DFT results

hybrid DFT (HSE06) predicts that interstitial H near the interface of Al2O3 on As-terminated In0.5Ga0.5As(001) (1.6 Å into the In0.5Ga0.5As from interface 2, the lower As-terminated (001) face of In0.5Ga0.5As against Al2O3, bonded to 1 As at charge +1, bonded to 1 As at charge -1) (remark: one site in one model; a metastable level; its depth differs with its charge; this method missed its lab check) has a thermodynamic charge transition level ε(0/-1) referenced to the In0.5Ga0.5As valence band maximum of 0.49 eV, a (0/-1) charge transition level below the CBM of In0.5Ga0.5As of 0.02 eV, a 0/-1 CTL referenced to the VBM of amorphous Al2O3 of 4.07 eV and a trap depth below the conduction band of amorphous Al2O3, 0/-1 transition of 1.36 eV.